Computed values

At the r²SCAN+D3(BJ) level, the neutral sulfur vacancy (VS) (next to 3 Pt) in iridium platinum sulfide IrPt2S6 (C2/m, #12) (relative to the pure elements, supercell of 27 atoms) shows a ΔEf of 1.90 eV.
At the rVV10 level, a neutral Y vacancy in Y2CI2 (P-3m1) (45-atom cell, from the pure elements) (remark: doubtful) shows a ΔEf of 5.91 eV.
According to MACE-MPA-0+D3(BJ) (machine-learned potential), the neutral indium vacancy (VIn) (site 2 of 3) in scandium indium gallium nitride Sc3In3Ga2N8 (Cm, #8) (relative to the pure elements, supercell of 48 atoms) has a ΔEf of 2.11 eV.
According to PET-OMat-S (machine-learned potential), a neutral carbon interstitial defect (C_i) in lanthanum manganese rhodium germanide La2MnRh4Ge3 (P-4m2, #115) (relative to the pure elements, supercell of 30 atoms) (remark: not the ground state) has a ΔEf of 1.50 eV.